| Crystal | Space group | Case | Theory | Remark | Result |
|---|---|---|---|---|---|
| orthorhombic HfO2 (hafnium oxide) | Pca21, No. 29 | La–Zr defect pair (La_Hf–Zr_Hf) | r²SCAN | the host may rearrange around La_Hf–Zr_Hf(+1); the host may rearrange around La_Hf(+1) | complex binding energy for La_Hf⁺ + Zr_Hf⁰ -> (La_Hf-Zr_Hf)⁺ (energy cost of separating the pair) -0.02 eV |
| monoclinic zirconia | P21/c, No. 14 | Mg–Sc defect pair (Mg_Zr–Sc_Zr) | HSE06 | the host may rearrange around Mg_Zr–Sc_Zr(0); the host may rearrange around Mg_Zr(+2); the host may rearrange around Sc_Zr(+1) | complex binding energy for Fermi level at the host's own trapped hole's level (energy cost of separating the pair) 0.16 eV |
| monoclinic ordered Hf0.5Zr0.5O2 | Pc, No. 7 | W–vacancy defect pair (W_Hf–V_Hf), alloy in an ordered configuration | PBE0 | W_Hf–v_Hf can rearrange into a lower defect; v_Hf can rearrange into a lower defect; a level of W_Hf–v_Hf may be missing | complex binding energy for W_Hf²⁺ + V_Hf⁴⁻ -> (W_Hf-V_Hf)²⁻ (energy cost of separating the pair) 1.70 eV; complex binding energy for W_Hf⁺ + V_Hf⁴⁻ -> (W_Hf-V_Hf)³⁻ (energy cost of separating the pair) 0.87 eV |
| alpha-alumina | - | C–H defect pair (C_Al–H_i) | PBE0 | C_Al–H_i(+2) may not be converged | complex binding energy for C_Al⁺ + H_i⁺ -> (C_Al-H_i)²⁺ (energy cost of separating the pair) 1.15 eV |